Computed values

BiPtTe (space group P3m1) was studied in r2SCAN+rVV10, where its maximum directional plasma frequency ωp,max equals 6.40 eV.
Within r2SCAN+rVV10, Ta₂CSb₂ (space group P-3m1) is found to have a maximum directional plasma frequency ωp,max of 6.47 eV and a plasma frequency averaged over directions in the layer plane of 6.47 eV.
Within r2SCAN+rVV10, Au₇Cu₂PtCoO₂ (space group R3m) is found to have a maximum directional plasma frequency ωp,max of 7.18 eV and a plasma frequency spread Δωp (max − min) of 6.01 eV.
Within r2SCAN+rVV10, PtIr₂NdB₂ (space group Cmmm) is found to have a maximum directional plasma frequency ωp,max of 7.21 eV and a plasma frequency spread Δωp (max − min) of 3.89 eV.
Within r2SCAN+rVV10, MnBa₃N₃ (space group P6₃/m) is found to have a maximum directional plasma frequency ωp,max of 2.70 eV and a plasma frequency spread Δωp (max − min) of 2.36 eV.
Within r2SCAN+rVV10, Al₂LaGe₂ (space group P-3m1) is found to have a maximum directional plasma frequency ωp,max of 5.28 eV and a plasma frequency anisotropy ωp,mid/ωp,min of 2.6.
Within r2SCAN+rVV10, TlMgY (space group P-62m) is found to have a maximum directional plasma frequency ωp,max of 1.95 eV and a plasma frequency spread Δωp (max − min) of 0.84 eV.
GaPt₂Fe₃ (space group Cmmm) was studied in r2SCAN+rVV10, where its maximum directional plasma frequency ωp,max equals 5.90 eV and its ω_p²(majority spin) − ω_p²(minority spin) equals 12.3 eV².
Pb₂InRh₃ (space group P-6m2) was studied in r2SCAN+rVV10, where its maximum directional plasma frequency ωp,max equals 6.82 eV and its plasma frequency spread Δωp (max − min) equals 4.40 eV.
Hf₂BaS₄ (space group P2/m) was studied in r2SCAN+rVV10, where its maximum directional plasma frequency ωp,max equals 4.54 eV and its plasma frequency spread Δωp (max − min) equals 3.07 eV.
Within r2SCAN+rVV10, YTl3O (space group P4/nmm) is found to have a maximum directional plasma frequency ωp,max of 5.58 eV and a plasma frequency spread Δωp (max − min) of 4.19 eV.
Within r2SCAN+rVV10, CoHf2Te2 (space group P63/mmc) is found to have a maximum directional plasma frequency ωp,max of 2.72 eV and a plasma frequency spread Δωp (max − min) of 0.85 eV.